Simulation summary

Compound	System	Theory	Remark	Result
clean molybdenum (110) surface	ordered monolayer of the phosphonic acid C8H19O3P (R-PO(OH)2 → RPO3H* + ½ H2, R = octyl), surface density 4.77 molecules per nm², 1 in each cell	rev-vdW-DF2	this kind of calculation missed its lab check	SAM thickness (uncoated surface's top atom to molecules' top atom, H atoms excluded) 11.6 Å
CF on an initially clean (100) surface of TiN	molecular adsorbate, areal density 0.86 nm⁻²	rev-vdW-DF2	at best metastable, as a reacted form is lower in r2SCAN+rVV10	shortest adsorbate–surface C–Ti distance 2.19 Å
GeH₄ on α-quartz SiO₂(0001) with 9.7 geminal silanols per nm²	molecular adsorbate, areal density 0.70 nm⁻²	r²SCAN+rVV10	-	sum of the net atomic Bader charges over the adsorbate 0.01 e; ΔE_vac on adsorption -0.04 eV
the gas-phase dissociation Ru(PhEt) → Ru + PhEt	PhEt: ethylbenzene	B2GP-PLYP-D3(BJ)//ωB97X-D3(BJ)	not checked against measurements; an atom's spin-orbit lowering may be too small	bond dissociation energy D_0 2.14 eV
isolated neutral Co–I atom pair	state: lowest found, energy reference: free atoms	scalar-relativistic CCSD(T)	not checked against measurements	E_int at R = 1.5 Å 15.90 eV; E_int at R = 1.6 Å 9.332 eV; E_int at R = 1.8 Å 1.993 eV; E_int at R = 2 Å -1.083 eV; E_int at R = 2.2 Å -2.186 eV
bare C54-TiSi2(001)	surface Si atom (bonded to 2 Si and 3 Ti, and to 2 Si of the adsorbate; 0.1 Å below the adsorbate-free surface's top heavy atom) beside reacted Si2Cl6 (split into Cl2Si2 (on Si and Ti), 3 × Cl (on Ti) and Cl (on Si and Ti)), coverage 0.64 per nm²	r²SCAN ΔSCF on r²SCAN+rVV10 geometries	its lab check passed, but had no case like this; the thin slab distorts; the surface is metastable, as it has a lower form; other products may be lower	Si 2p3/2 core-level binding energy relative to EF (calibrated against one experimental peak) 99.37 eV; EB(Si 2p3/2) − EB(substrate Si 2p3/2) 0.40 eV; initial-state term of ΔEB(Si 2p3/2) relative to the substrate line 0.36 eV; final-state contribution to the Si 2p3/2 core-level shift relative to the substrate peak 0.04 eV
non-crystalline In–Ga–Zn oxide with [In]:[Ga]:[Zn] = 1:3:6	O vacancy (charge +1; the missing O was bonded to 1 In, 1 Ga and 1 Zn; nearest metals Ga at 2.1 Å, In at 2.1 Å, Zn at 2.5 Å, Zn at 3.2 Å and Ga at 3.4 Å)	LAK on r²SCAN geometries	not checked against measurements; a learned potential made the glass; this form is never the stable one in HSE06	square root of the second central moment of the full EPR spectrum due to In, Ga and H hyperfine interactions 114.3 mT; overall ESR hyperfine broadening from In, Ga and H nuclei (standard deviation σ, single dominant nucleus excluded) 45.4 mT; spin delocalization (participation ratio, fraction of the ~150-atom cell) 0.038
CCHCHC adsorbed on the Ir(111) surface precovered with 3.9 × 10^14 O atoms/cm²	supercell area of 1.03 nm²	RPBE//rev-vdW-DF2	the same calculation in rev-vdW-DF2 missed its lab check on clean surfaces	formation energy ΔEf with respect to gaseous CH₄ and H₂ 5.72 eV; change in adsorption energy relative to the clean surface (positive = weaker binding) 0.53 eV